DFT results

crystal, case, method, remark, effective correlation energy U [eV]
N on O's site in amorphous InGaZnO4 of low density (5.24 g/cm³), "at an O site originally bonded to Ga at 1.91 Å, Zn at 1.95 Å, In at 2.17 Å", DD-PBE0, "a learned potential made the glass; not checked against measurements, and a related check on crystals missed; a single hole may be bound too weakly; one site in one model", 0.79